Relaxed structures from a DFT study of Ga on Sn's site next to interstitial H in SnO2 (P42/mnm)

They can include metastable forms, forms that only their symmetry keeps from distorting, and reference structures, such as a clean host or a free molecule. Many lattices were held, and may come from another functional. Learned potentials proposed many of the starting structures, and made any amorphous part.

A supercell with the defect (1 Ga, 1 H, 80 O and 39 Sn atoms, charge +1, net moment 1 μB), relaxed in HSE06:
121
Lattice="9.5191 -4.7596 -6.4013 -4.7596 -9.5191 6.4013 -9.5191 4.7596 -6.4013" pbc="T T T"
O 0.934 -0.91 -11.213
O 1.453 -3.301 -9.606
O -1.456 -1.444 -9.609
O -3.293 1.445 -9.608
O -3.916 -5.887 -8.021
O -0.913 -3.813 -8
O 3.846 -3.829 -8.002
Sn -2.362 -2.36 -8.003
Sn 2.378 -2.379 -8.004
O -3.837 -0.93 -8
O 0.927 -0.911 -7.999
O -5.679 0.916 -8.005
O -3.243 -8.026 -6.485
O -1.44 -6.189 -6.414
O 3.293 -6.215 -6.401
Sn 4.752 -4.768 -6.401
Sn -4.806 -4.723 -6.358
Sn 0.005 -4.745 -6.4
O -3.3 -3.346 -6.434
O 1.46 -3.293 -6.398
O 6.223 -3.314 -6.403
O -6.223 -1.464 -6.403
O -1.464 -1.448 -6.384
Sn -4.761 -0.003 -6.402
O -3.291 1.443 -6.395
O -8.057 1.466 -6.403
O -5.656 -8.578 -4.821
O -0.92 -8.592 -4.811
O 3.826 -8.591 -4.828
Sn -7.135 -7.147 -4.804
Sn -2.387 -7.134 -4.845
Sn 2.361 -7.127 -4.805
Sn 7.156 -7.125 -4.807
O -3.859 -5.676 -4.813
O 0.924 -5.666 -4.796
O 5.681 -5.693 -4.802
O -5.702 -3.822 -4.778
O -0.927 -3.824 -4.802
O 3.841 -3.842 -4.799
Sn -7.16 -2.366 -4.797
Sn -2.411 -2.41 -4.813
Sn 2.386 -2.385 -4.799
O -8.629 -0.93 -4.799
O -3.855 -0.946 -4.806
O 0.928 -0.909 -4.783
O -5.682 0.92 -4.803
Sn -7.136 2.382 -4.799
O -1.46 -10.972 -3.201
Sn -4.748 -9.51 -3.209
Sn -0.013 -9.508 -3.208
Sn 4.721 -9.467 -3.236
O -3.301 -8.053 -3.222
O 1.468 -8.071 -3.198
O 6.231 -8.091 -3.186
O -6.223 -6.22 -3.203
O -1.47 -6.212 -3.222
O 3.313 -6.237 -3.2
Sn -9.496 -4.774 -3.196
Sn -4.77 -4.769 -3.19
Sn -0.014 -4.756 -3.203
Sn 4.763 -4.767 -3.202
O -8.064 -3.303 -3.2
O -3.317 -3.321 -3.199
O 1.452 -3.296 -3.202
O -6.232 -1.453 -3.199
O -1.519 -1.48 -3.199
Sn -0.086 -0.091 -3.203
Sn -9.533 -0.003 -3.188
Sn -4.772 -0.012 -3.203
O -3.294 1.435 -3.208
O -11.005 -1.478 -3.125
Sn 2.321 -11.898 -1.607
H 5.049 -11.452 -1.558
O 0.901 -10.436 -1.602
O -5.668 -8.593 -1.598
O -0.924 -8.586 -1.6
O 3.859 -8.607 -1.595
Sn -7.138 -7.153 -1.6
Sn -2.383 -7.14 -1.619
Sn 2.367 -7.13 -1.601
O -8.587 -5.696 -1.595
O -3.84 -5.689 -1.597
O 0.92 -5.672 -1.605
O -10.431 -3.855 -1.615
O -5.685 -3.84 -1.594
O -0.926 -3.825 -1.603
Sn -7.146 -2.381 -1.598
Sn -2.406 -2.399 -1.584
Sn 2.389 -2.383 -1.607
O -8.597 -0.917 -1.598
O -3.847 -0.931 -1.599
O 0.913 -0.926 -1.627
Ga -11.606 -2.391 -1.505
O -1.465 -10.968 0.004
O 3.305 -10.978 -0.023
Sn -4.741 -9.502 0.005
Sn -0.017 -9.512 0.002
O 1.454 -8.067 -0.001
O -3.277 -8.036 0.024
O -10.979 -6.219 -0.006
O -6.211 -6.228 0.004
O -1.443 -6.187 -0.027
Sn -9.52 -4.767 -0.002
Sn -4.763 -4.774 -0.006
Sn -14.224 -4.722 -0.015
Sn 0.011 -4.733 -0.007
O -8.07 -3.302 0
O -3.301 -3.32 0.02
O -1.448 -1.432 -0.018
O 0.924 -10.441 1.589
O -5.657 -8.58 1.623
O -0.94 -8.589 1.625
Sn -7.142 -7.136 1.6
Sn -2.302 -7.059 1.585
O -8.598 -5.686 1.604
O -3.849 -5.708 1.633
O -0.936 -3.847 1.605
O -1.452 -10.973 3.198
O -3.277 -8.101 3.238
O -6.218 -6.206 3.212
O -5.612 -8.504 4.769
